Formula & Symmetry & System & Functional & Remark & Result \\
\hline
trigonal LiRhSe$_2$ & P-3m1 & - & DFT-PBEsol & - & volume per atom 17.5 A^3/atom \\
tetragonal HfTaZnGa & I-4m2 & - & DFT-HSE06 & without LO-TO splitting & ω$_{max}$(Γ) 212 cm⁻¹ \\
tetragonal Ni$_2$CuAl$_4$ & I4/mmm & - & DFT-HSE06 & - & bulk elastic modulus 135 GPa \\
cubic ZrRu$_2$Si & Fm-3m & - & DFT-HSE06 & - & calculated E$_g$^dir 0.965 eV \\
cubic Y$_2$ZnIn & Fm-3m & biaxially strained by +0.5% in the (110) plane & CHGNet 0.3.0 (machine-learned potential) & - & lowest zone-centre optic mode frequency (negative when imaginary) 50.16 cm⁻¹ \\
CrCu3Se4 & P-43m & - & MACE-MPA-0 (machine-learned potential) & - & isotropic aggregate V$_P$ 2.941 km s⁻¹; polycrystalline transverse sound velocity 1.706 km s⁻¹; Debye temperature from elastic wave velocities 197.6 K \\
Na2GeBr2Cl2 & Cmmm & +2% uniaxial strain along [010] & DFT-r2SCAN & - & volume per atom 27.1 A^3/atom \\
Al6N5As & P31m & - & DFT-r2SCAN & doubtful & orientationally averaged effective hole mass (harmonic average) 1.724 m_0 \\
trigonal Hf$_2$TiGeC$_4$ & P3m1 & - & SCAN+rVV10 & - & electron effective mass 0.51 m_0 \\
CaLa3Al8 & P3m1 & - & DFT-r2SCAN & - & volume per atom 22.2 A^3/atom \\
orthorhombic MoCo & Pmma & - & MS1 & - & DOS within ~0.2 eV of E$_F$ 0.835 states/eV per atom; Fermi-surface average of v$_F$ 4.179 10⁵ m/s \\
NaLiZrF6 & P312 & - & PET-MAD-S 1.6 (machine-learned potential) & - & Voigt–Reuss–Hill shear modulus 19.17 GPa; polycrystalline Young's modulus (Hill) 48.73 GPa; elastic stiffness coefficient c$_{11}$ 71.31 GPa; elastic stiffness coefficient c$_{12}$ 30.43 GPa; elastic stiffness coefficient c$_{13}$ 22.26 GPa; elastic stiffness coefficient c$_{33}$ 41.56 GPa \\